DFT results

compound & symmetry & system & experiment & method & remark & result \\
\hline
CeMo6S8 & R-3 & - & - & r2SCAN+rVV10 & the magnetic order is undecided & net magnetic moment μ 0.00 μB/atom \\
Er$_{2}$Ni$_{2}$Al & Immm, No. 71 & - & - & DFT-r2SCAN & - & shear modulus G 41 GPa; E 109 GPa \\
CuPdS2 & Pmna & (211) surface & - & DFT-r2SCAN & - & WF 5.44 eV \\
Ga$_{2}$SnBi$_{2}$ & C2/m, No. 12 & - & - & r2SCAN+rVV10 & - & density 8.43 g cm⁻³; decomposition energy ΔE$_{d}$ (compound minus competing phases) 148 meV atom⁻¹; cohesive energy 2.78 eV atom⁻¹; D(E$_{F}$) 0.45 per eV per atom \\
NiWO4 & P2/c & - & - & DFT-r2SCAN & - & shear modulus G 75 GPa; E 196 GPa \\
CoMnN$_{2}$ & R3m, No. 160 & - & - & DFT-r2SCAN & - & density 5.75 g cm⁻³; decomposition energy ΔE$_{d}$ (compound minus competing phases) 103 meV atom⁻¹; cohesive energy 4.58 eV atom⁻¹; D(E$_{F}$) 0.31 per eV per atom \\
BaSbO$_{2}$Cl & Cmcm, No. 63 & - & - & DFT-HSE06 & - & computed band gap 3.98 eV \\
ZrAsS & P4/nmm, No. 129 & - & - & HSE06+D3 & - & net magnetic moment μ 0.00 μB/atom \\
gamma′-Fe$_{3}$PtN & - & - & saturation moment per atom = 1.55 μB & DFT-r2SCAN & - & net magnetic moment μ 1.75 μB/atom \\
A-type yttrium(III) oxide & P$\bar{3}$m1, No. 164 & - & - & derived from r2SCAN and from the RPA on formation and cohesion (on r2SCAN's orbitals) & - & formation energy difference (RPA − DFT) -0.044 eV atom⁻¹ \\
SrCd2Cl6 & P-31m & - & - & r2SCAN+rVV10 & - & density 3.59 g cm⁻³; decomposition energy ΔE$_{d}$ (compound minus competing phases) 26 meV atom⁻¹; cohesive energy 3.29 eV atom⁻¹ \\
HfVH$_{4}$ & P4/mmm, No. 123 & - & - & derived from the RPA on formation and cohesion (on r2SCAN's orbitals) & - & RPA-calculated energy of formation per atom of hydrogen -0.405 eV \\
Ta$_{2}$Fe$_{3}$Ge & P6$_{3}$/mmc, No. 194 & - & - & DFT-r2SCAN & - & shear modulus G 104 GPa; E 265 GPa \\
LiGaSnSe$_{4}$ & I$\bar{4}$, No. 82 & - & - & r2SCAN+rVV10 & - & ΔE$_{f}$ -0.76 eV atom⁻¹ \\
orthorhombic dibarium diphosphate & - & - & density = 3.9 g/cm³ (orthorhombic, 293 K) & DFT-r2SCAN & - & density 4.10 g cm⁻³; decomposition energy ΔE$_{d}$ (compound minus competing phases) -25 meV atom⁻¹; cohesive energy 5.81 eV atom⁻¹ \\
Ti$_{3}$MoB$_{4}$ & Pm, No. 6 & - & - & DFT-r2SCAN & - & ΔE$_{f}$ -0.88 eV atom⁻¹ \\